Computed values

Q: What does MACE-MPA-0 (machine-learned potential) give for BaSrCaIn2Sb4 (P21/m) (2 + 2 superlattice)?
A: The Voigt–Reuss–Hill shear modulus is 11.69 GPa, the VRH Young's modulus is 30.79 GPa, the Poisson's ratio from the Hill-averaged bulk and shear moduli is 0.317, the speed of sound (longitudinal, polycrystalline) is 2.848 km/s, the speed of sound (shear waves, polycrystal) is 1.475 km/s and the Debye temperature from elastic constants is 152.2 K.

Q: What does HISS give for In₄SSe (#166) (2:2 superlattice)?
A: The average volume per atom is 26 A^3/atom.

Task: estimate the GGA-PBEsol result for AgAuBi₂CuIn (#25) (1:1 superlattice).
Answer: R at 589 nm 69.88 %, RI at 589 nm 1.971, optical constant k at λ = 589 nm 4.165, RI at 193 nm 0.894 and optical constant k at λ = 193 nm 1.836

Q: What does r²SCAN give for Al₂CuRu (#123) (3:3 superlattice)?
A: The density is 6.913 g/cm³, the mean nearest-neighbour (NN) spacing is 2.543 angstrom, the lattice constant a is 3.017 angstrom, the c is 17.30 angstrom, the average distance from Ru to its 8 nearest neighbors is 2.570 angstrom and the average distance from Cu to its 8 nearest neighbors is 2.581 angstrom.

Task: estimate the r²SCAN result for AlCo₂CuGaTi (#25) (1:1 superlattice).
Answer: density 7.299 g/cm³, mean nearest-neighbour (NN) spacing 2.477 angstrom, lattice constant a 2.921 angstrom, unit cell dimension b 4.085 angstrom, c 12.43 angstrom and average distance from Al to its 14 nearest neighbors 2.693 angstrom

Q: What does HSE give for MgS₂Zn (#156) (3:3 superlattice)?
A: The calculated band gap is 3.6 eV.

Task: estimate the PET-OMAD-S (machine-learned potential) result for H₈SrY₂ (#123).
Answer: average volume per atom 14 A^3/atom

Q: What does MACE-MPA-0 (machine-learned potential) give for Ni₃Pt₃Ti₄ (#38) (1:1 superlattice)?
A: The ΔEf is -0.7 eV/atom.

Task: estimate the EAM (force field) result for Ag₂Al₃CuMo₂ (#99).
Answer: average volume per atom 16 A^3/atom

Task: estimate the LDA result for BNiPd (#127) (1:1 superlattice).
Answer: N(E) within ~0.4 eV of EF 0.575 states/eV per atom

Q: What does r²SCAN give for VWO4 (Pmn21) (2 + 2 superlattice)?
A: The density is 7.215 g/cm³, the mean nearest-neighbour (NN) spacing is 1.911 angstrom, the lattice constant a is 2.851 angstrom, the unit cell dimension b is 9.914 angstrom, the c is 4.866 angstrom and the average distance from V to its 6 nearest neighbors is 1.991 angstrom.

Task: estimate the r²SCAN result for BaMgNSrZn (#25) (2:2 superlattice).
Answer: average volume per atom 26 A^3/atom

Q: What does HSE give for Al₂LaO₆Y (#123) (1:1 superlattice)?
A: The ΔEf is -3.4 eV/atom.

Task: estimate the PET-MAD-S 1.6 (machine-learned potential) result for GeLa₂PTe₂Y₂ (#35) (2:2 superlattice).
Answer: average volume per atom 29 A^3/atom

In the lab, Se2Sn (P-3m1) shows a refractive index of 2.88 (at 589 nm, least principal value).
Q: What does PBEsol+D3(BJ) give for Se₂Sn (#122) (remark: doubtful: it relaxed to a cell whose proportions differ from the given one's by over 8%)?
A: The threshold energy for strong absorption (10 per micrometer) is 1.569 eV, the R at 589 nm is 37.37 %, the RI at 589 nm is 3.248, the optical constant k at λ = 589 nm is 1.642, the RI at 193 nm is 1.436 and the optical constant k at λ = 193 nm is 2.174.

Q: What does GGA-PBEsol give for RuSiTe₄ (#29) (2:2 superlattice)?
A: The ΔEf is -0.1 eV/atom.

Task: estimate the GGA-PBEsol result for InN₂Sc (#25) (3:3 superlattice).
Answer: Debye temperature from elastic constants 407.5 K

Q: What does MACE-MPA-0 (machine-learned potential) give for GeO₂Pt₂Sn (#7) (1:1 superlattice)?
A: The Voigt–Reuss–Hill shear modulus is 40.86 GPa, the VRH Young's modulus is 110.0 GPa, the largest normal-mode wavenumber at the simulation cell's Brillouin-zone center is 474.2 1/cm, the Poisson's ratio from the Hill-averaged bulk and shear moduli is 0.346, the speed of sound (longitudinal, polycrystalline) is 4.016 km/s and the speed of sound (shear waves, polycrystal) is 1.947 km/s.

Q: What does PET-OMat-S (machine-learned potential) give for AuCuNiSn₂ (#156)?
A: The average volume per atom is 18 A^3/atom.

Q: What does GGA-PBEsol give for Au₄CuIn (#65)?
A: The ΔEf is -0.1 eV/atom.

Task: estimate the MVS result for β-MoB2 (R-3m).
Answer: N(E) within ~0.4 eV of EF 0.287 states/eV per atom

Q: What does MS-B86bl give for CNbTi (#156) (3:3 superlattice)?
A: The N(E) within ~0.4 eV of EF is 0.717 states/eV per atom.

Q: What does r²SCAN give for AgCuNi₄Pb₂ (#25) (1:1 superlattice)?
A: The N(E) within ~0.4 eV of EF is 0.609 states/eV per atom.

Q: What does BEEF-vdW give for ZrVTe4 (P-3m1) (2 + 2 superlattice)?
A: The net spin moment is 0.2 μB per atom.